- Cr₃FeAl₂ [P4mm]: DFT-r2SCAN Cr 3d contribution to N(EF) in states per eV per Cr atom 0.43, Fe 3d contribution to N(EF) in states per eV per Fe atom 0.73, Al 3p contribution to N(EF) in states per eV per Al atom 0.089